Nb₂O₅ in non-crystalline form, reaction Nb-O + CH3OH → Nb-OCH3 + H-O of one molecule with one Nb-O bond, representative scissile bond of 2.15 Å, attacked Nb center 6-fold coordinated by O, departing O 3-fold by Nb, angled 118° and 131° from that bond / transition-state theory on r²SCAN+rVV10 (remark: not checked against measurements; a learned potential made the glass; other bonds change too; may be several orders of magnitude too high; the search is unsure in glasses with a metal; includes the molecule's move from another atom, where it may react more easily; the attacked bond doesn't fully break; no tunnelling or back reaction) / log10 of the first-order rate constant in s⁻¹ at 25 °C for a molecule adjacent to the bond -10.9
F migration at Nb(110) (toward the bulk), F coverage 1.6 atoms/nm², from the most stable surface site to the most stable subsurface site up to 2.15 Å deep / RPBE + harmonic transition-state theory on rescaled rev-vdW-DF2 geometries and vibrations (remark: not checked against measurements) / log₁₀ rate constant (s⁻¹) at 200 °C -30.5 / log₁₀ rate constant (s⁻¹) at 300 °C -23.1 / log₁₀ rate constant (s⁻¹) at 400 °C -17.8
inward diffusion of B at the Rh(100) surface, 1.7 B atoms/nm², from its most stable site up to 2.15 Å deep to that 2.15 to 4.3 Å deep / RPBE + harmonic transition-state theory on rescaled rev-vdW-DF2 geometries and vibrations (remark: not checked against measurements) / log₁₀ rate constant (s⁻¹) at 200 °C -5.7 / log₁₀ rate constant (s⁻¹) at 300 °C -2.4 / log₁₀ rate constant (s⁻¹) at 400 °C 0.0
non-crystalline silicon oxycarbide containing 9 atom % C but no H (simulation cell Si₄₂C₁₀O₆₄), reaction Si-O + CH3OH → Si-OCH3 + H-O of one molecule with one Si-O bond, one bond chosen as representative, 1.63 Å long, coordination 4 O at the attacked Si and 2 Si at the leaving O, angle at that O 134° / transition-state theory on r²SCAN+rVV10 (remark: not checked against measurements; the glass is a bond-switching model; may be several orders of magnitude too high; no tunnelling or back reaction) / log10 of the first-order rate constant in s⁻¹ at 25 °C for a molecule adjacent to the bond -21.0 / lg r at 25 °C (reaction frequency r per bond in s⁻¹, gas uptake equilibrated at 1 bar) -21.0
out-diffusion of nitrogen at the (111) face of molybdenum, θ_N = 9.7 nm⁻² (5 atoms/cell), least-bound atom, IS: lowest minimum at depth 2.15–4.3 Å, FS: lowest subsurface minimum at depth ≤ 2.15 Å, rest of the adlayer still adsorbed / BEEF-vdW + harmonic transition-state theory on rescaled rev-vdW-DF2 geometries and vibrations (remark: not checked against measurements; the layer reconstructs the surface, and other reconstructions may be lower; a whole plane shifted sideways, so it may depend on the slab's size; the saddle leads to a state with another adatom moved) / log₁₀ rate constant (s⁻¹) at 200 °C 3.7 / log₁₀ rate constant (s⁻¹) at 300 °C 5.4 / log₁₀ rate constant (s⁻¹) at 400 °C 6.5
inward nitrogen diffusion at NbSi₂(101̄2) (Si-terminated), most weakly bound N adatom at a coverage of 4.9 atoms/nm² (5 per cell), the rest remaining adsorbed, from its most stable surface site to its most stable subsurface site within 2.15 Å of the surface / RPBE + harmonic transition-state theory on rescaled rev-vdW-DF2 geometries and vibrations (remark: not checked against measurements) / log₁₀ rate constant (s⁻¹) at 200 °C 1.8 / log₁₀ rate constant (s⁻¹) at 300 °C 3.8 / log₁₀ rate constant (s⁻¹) at 400 °C 5.2
N penetration into γ-TiAl through its Al-terminated (110) surface, indices of the four-atom cell, the most weakly bound atom of an adsorbed layer of 4.4 N atoms/nm² (3 per cell), with the others left on the surface, from its most stable site up to 2.15 Å deep to that 2.15 to 5 Å deep / rev-vdW-DF2 + harmonic transition-state theory (remark: not checked against measurements; the shallow and deep sites lie at nearly one depth) / log₁₀ rate constant (s⁻¹) at 200 °C -9.5 / log₁₀ rate constant (s⁻¹) at 300 °C -5.6 / log₁₀ rate constant (s⁻¹) at 400 °C -2.8
inward diffusion of H at the Si-terminated PtSi(011) surface, axes b < a < c, the most weakly bound atom of an adsorbed layer of 10.1 H atoms/nm² (8 per cell), with the others left on the surface, from its most stable site up to 2.37 Å deep to that 2.37 to 4.73 Å deep, no tunneling / r²SCAN+rVV10 + harmonic transition-state theory on rescaled rev-vdW-DF2 geometries and vibrations (remark: not checked against measurements) / log₁₀ rate constant (s⁻¹) at 200 °C 7.9 / log₁₀ rate constant (s⁻¹) at 300 °C 8.8 / log₁₀ rate constant (s⁻¹) at 400 °C 9.4